Calculated properties

When Ge2OF5 (C2/m) is calculated with r²SCAN, the strongest infrared line is 621 cm-1, the strongest infrared line's intensity is 619 km/mol, the total infrared intensity is 3499 km/mol and the highest polar longitudinal frequency is 744 cm-1.